Computed values

When the aqueous-phase F⁻ + SiH3-SiH3 step cleaving the Si-Si bond (cluster representation of silicon) (6 added explicit waters, c(etchant) = 1 mol/L, direct no-adduct path instead of the lowest path located) is calculated with ωB97M-V/C-PCM//B3LYP-D4 (remark: this method missed its lab check; rough, as a constrained structure stands in for a saddle), the Gibbs energy of activation at 25 °C taken as the largest increase from the reactants or any preceding minimum is 100.7 kJ/mol.
We ran DFT (r2SCAN) on amorphous indium hafnium oxide (In:Hf = 5:1 in atomic ratio) with interstitial hydrogen (total charge -1, r(H–In)₁ = 1.82 Å, r(H–In)₂ = 2.25 Å, r(H···O) = 2.33 Å to the nearest O) (remark: a learned potential made the glass; this method's wavenumbers just missed their lab check) and found that its highest harmonic vibrational frequency of H is 1500 cm⁻¹ and its net Bader charge of H is -0.46 e.
We ran r2SCAN+rVV10 on a wurtzite Al0.86Sc0.14N(0001) thin-film capacitor with its top and bottom Ir(111) electrodes shorted together (8 cation layers thick, ordered alloy with minority cations in zigzag chains, fcc Ir strained to match the film, abrupt interfaces, single domain) (remark: not checked against measurements) and found that its normalized out-of-plane polarization P/P_bulk in the middle of the film is 101 %.
We ran PW6B95-D3(BJ)//ωB97X-D3(BJ) on the reactant complex of the gas-phase ligand exchange Pt(CH3)2(cod) + AlH(CH3)2 → PtH(CH3)(cod) + Al(CH3)3 (singlet; cod: 1,5-cyclooctadiene) (remark: not checked against measurements) and found that its ΔH_298 with respect to the isolated reactants is -64.1 kJ/mol.
When (001)-oriented polar orthorhombic Hf0.5Zr0.5O2 (space group Pca2_1) between short-circuited zirconium-terminated ZrB2(0001) electrodes (8 cation planes thick, ordered alloy, AlB2-type ZrB2 strained to fit the film, abrupt single-domain model, polarization counted from cubic fluorite, polarized from bottom to top, with one O moved from the film's outermost layer into the electrode at the bottom interface, one per 79 Å², neutral cell, planes counted from the interface that the polarization points away from) is calculated with r2SCAN+rVV10 (remark: not checked against measurements; the film became distorted at an interface), the average cation Bader charge in cation layer 1 is 2.11 e, the average cation Bader charge in cation layer 2 is 2.67 e, the average cation Bader charge in cation layer 3 is 2.67 e, the average cation Bader charge in cation layer 4 is 2.67 e, the average cation Bader charge in cation layer 5 is 2.67 e and the average cation Bader charge in cation layer 6 is 2.62 e.
We ran DFT (r2SCAN) on zirconium interstitial in amorphous Pd80Si20 (geometry-optimized from the largest cavities, site average) (remark: not checked against measurements; a learned potential made the glass) and found that its heat of solution relative to bulk Zr is -1.41 eV.
When a titanium substitutional on hafnium next to a zirconium substitutional on hafnium in ferroelectric orthorhombic hafnium oxide (charge -1, spin 1/2, about C1 symmetry, nucleus: Ti with 7 O at 2.03 to 2.39 Å, part of the defect and with the most spin) is calculated with DD-PBE0 on HSE06 geometries (remark: transition-metal guests' couplings missed their lab check; the electron may be partly the host's own; the orbital term is left out, and may be large), the A_dip(⁴⁷Ti) (A∥ = A_iso + 2A_dip) is 17.6 MHz.
We ran DFT (r2SCAN) on near-interfacial V_O defect with one F atom added, a-ZrO2 on a-SiO2 (a-ZrO2 side of interface 1, d = 0.3 Å) (remark: one site in one model; shallow levels aren't counted) and found that its stable defect charge at EF − EV = 0, with EV that of a-ZrO2 is 1 e and its most stable charge state when EF lies at the CBM of a-ZrO2 is 0.00 e.
We ran DFT (r2SCAN) on an O atom (bonded to 4 In; 3.77 Å from the defect) at interstitial H (charge +1; as a hydroxyl; nearest metals In at 2.4 Å, In at 2.6 Å, In at 2.7 Å, In at 2.9 Å and In at 3.0 Å) in In2O3 in the amorphous phase (remark: not checked against measurements; a learned potential made the glass; without the cell's charged background, about 0.2 eV higher per unit of positive charge; with the core hole its sign may differ) and found that its initial-state O 1s core-level binding energy shift relative to the O average in the defect-free film is 0.14 eV and its O 1s binding energy shift in the initial-state approximation, relative to the same atom without the defect is 0.03 eV.
When the F⁻-mediated oxidation of the Si-Si linkage of cluster SiF3-SiH3 (silicon model) by H2O2 in H2O (+3 explicit H2O, [preassociated etchant] = 1 M, stepwise oxidation) is calculated with ωB97M-V/SMD//B3LYP-D4 (remark: this method missed its lab check; in ωB97M-V/SMD it lies below a neighboring minimum, so is no barrier from that side), the ΔG(TS2) vs. separated reactants (Si–O formation, 2 H transfers, 25 °C) is 15.3 kJ/mol.
When the reaction SiH2Cl2(g) → SiH2Cl* + Cl* (dissociative adsorption; SiH2Cl goes to the Ge atom and Cl to the B atom) at the two atoms of one dimer (bare Ge and bare B) on 2×1-reconstructed Ge(001), otherwise H-terminated (surface supercell of 2.56 nm²) is calculated with HSE06-D3(BJ)//r2SCAN+rVV10 (remark: r2SCAN+rVV10 missed its lab check on barriers; its electronic state is in doubt), the reverse barrier height Eb,rev is 1.21 eV.
We ran HISS on the •Ge≡Ge3 defect near the GeO2/Ge(001) interface (1.5 Å into the Ge from interface 2, total charge 0, reaction: Ge• + NH3 → Ge-NH2 + H) (remark: one path at one site in one model; the bonds that change differ from those named; the released atom ends up bonded, not free; not checked against measurements) and found that its IS energy referenced to the separated reactants, neutral dangling bond and gas-phase NH3 is 0.06 eV and its apparent reaction barrier measured from the isolated neutral dangling bond and gaseous NH3 is 1.36 eV.
We ran rev-vdW-DF2 on the reaction Rh(EtCp)(chd)* → Rh(chd)* + (EtCp)* on Rh(211) precovered with 1.1 (EtCp) per nm² (1.78 nm² cell, chd: 1,3-cyclohexadiene) (remark: this method missed its lab check on clean surfaces' barriers; DFT didn't follow the whole path) and found that its transition-state energy referenced to the vapour-phase reactant is -3.13 eV.
When gaseous ReI2 (name: rhenium diiodide) is calculated with binary-encounter-Bethe (BEB) theory on G0W0 levels//ωB97X-D3(BJ) (remark: not checked against measurements), the σ_ion (total, electron impact, 10 eV) is 0.298 Å², the σ_ion (total, electron impact, 12 eV) is 2.21 Å², the σ_ion (total, electron impact, 15 eV) is 5.70 Å², the σ_ion (total, electron impact, 20 eV) is 10.0 Å², the σ_ion (total, electron impact, 30 eV) is 14.7 Å² and the σ_ion (total, electron impact, 50 eV) is 17.2 Å².
We ran rev-vdW-DF2 on an ordered monolayer of the carboxylic acid C8H8O2 (R-COOH → RCOO* + ½ H2, R = benzyl) on bare RuAl(110) (3.19 molecules per nm², 2 per cell) (remark: r2SCAN+rVV10's magnetism here may be an artefact; a ring has leant over, and binds through its carbons) and found that its ⟨N_bonds⟩ (molecule–surface) is 5.5 per molecule, its bond length between the molecule's anchoring O atom and the substrate Al is 1.95 Å, its avg. bond length, adsorbate C to substrate Ru is 2.28 Å, its avg. bond length, adsorbate O to substrate Ru is 2.14 Å and its bond length between the molecule's anchoring C atom and the substrate Al is 2.38 Å.
When an O atom (bonded to 1 Ga and 2 Zn at 1.82 to 1.94 Å) in non-crystalline Ga-Zn oxide of metal composition Ga:Zn = 1:5 (defect-free, melt-quenched sample 7) is calculated with DFT (r2SCAN) (remark: such values missed their lab check; a learned potential made the glass), the electric quadrupole coupling constant C_Q of the O-17 nucleus is 4.38 MHz and the EFG asymmetry parameter η is 0.84.
When an ordered monolayer of the sulfonic acid C4H10O3S (R-SO3H → RSO3* + H*, R = butyl, H* on a surface anion) on bare GaN(10-10) (2.43 molecules per nm², 2 per cell) is calculated with rev-vdW-DF2 (remark: not checked against measurements), the reaction energy per molecule relative to the uncoated surface and gas-phase molecules (negative = favorable) is -4.01 eV and the area-normalized reaction energy with respect to the uncoated substrate and the vapor (negative values favorable) is -9.8 eV/nm².
When rhodium aluminide (Pm-3m) (under [111] uniaxial tensile stress) is calculated with DFT (r2SCAN), the relative change in volume ΔV/V0 under 1% tensile strain is 0.5 %, the relative change in volume ΔV/V0 under 2.5% tensile strain is 1.2 %, the relative change in volume ΔV/V0 under 5% tensile strain is 2.4 %, the relative change in volume ΔV/V0 under 7.5% tensile strain is 3.5 %, the relative change in volume ΔV/V0 under 10% tensile strain is 4.6 % and the relative change in volume ΔV/V0 under 12.5% tensile strain is 5.7 %.
When the reaction CHCHCCH* → CHCCH* + CH* on Mo/Si-terminated tetragonal MoSi2(110) is calculated with harmonic transition-state theory on rev-vdW-DF2 (remark: this method missed its lab check on barriers), the log10 of the forward rate constant in s⁻¹ at 200 °C is -1.5, the log10 of the forward rate constant in s⁻¹ at 300 °C is 1.2, the log10 of the forward rate constant in s⁻¹ at 400 °C is 3.1 and the log10 of the reverse rate constant in s⁻¹ at 300 °C, per site at unit coverages is -2.9.
When the gas-phase ligand exchange ScBr3 + SiF4 → ScBr2F + SiBrF3 is calculated with PBE0-D3(BJ)//ωB97X-D3(BJ) (remark: not checked against measurements), the enthalpy of reaction at 298 K is 43.3 kJ/mol.
When solid Cr(C10H15N)(CO)3 (C10H15N has SMILES CC(c1ccccc1)N(C)C) (molecular P212121 phase with a 4-formula-unit primitive cell) is calculated with r2SCAN-D4//rev-vdW-DF2 (remark: the same calculation in rev-vdW-DF2 missed its lab check on differences between like compounds), the E_sub (no ZPE or thermal corrections) is 110.1 kJ/mol, the sublimation enthalpy ΔH_sub at 298 K is 104.5 kJ/mol and the D4 dispersion correction to the static sublimation energy is 61.2 kJ/mol.
We ran r2SCAN molecular dynamics on the recoil ejection of H from the surface of rearranged form of amorphous SiO2 with free OH, then modified (added HCl: 2.8 per nm²) (kick along the outward normal to the H atom and not to its ligands, which has 1 H-Cl bond to the surface or its ligands and lies 0.90 Å below the highest atom, 1.45 nm² cell at 0 K) (remark: not checked against measurements; a learned potential made the glass) and found that its estimated outward kinetic energy of the ejected H atom after a recoil of 4.935 eV is 0.09 eV and its estimated outward kinetic energy of the ejected H atom after a recoil of 6.825 eV is 2.08 eV.
When an O atom (bonded to 3 Ga; 2.66 Å from the defect) at an O vacancy (charge +2; the missing O was bonded to 1 In and 2 Ga; nearest metals In at 2.4 Å, Ga at 2.9 Å, In at 3.3 Å, Ga at 3.4 Å and Ga at 3.5 Å) in amorphous In-Ga oxide (In:Ga = 1:1) is calculated with HSE06 on r2SCAN geometries (remark: such values missed their lab check; a learned potential made the glass; includes a lasting rearrangement of the glass), the electric quadrupole coupling constant C_Q of the O-17 nucleus is 5.05 MHz.
We ran TASK on a Si vacancy near the interface of nitrided SiO2 on Si(110) (d = 8.4 Å into Si from interface 1, 4 bonded Si neighbours) (remark: one site in one model; shallow levels aren't counted) and found that its q(EF = E_VBM), Si is 0.00 e and its most stable charge state for a Fermi level at the Si conduction-band edge is -2 e.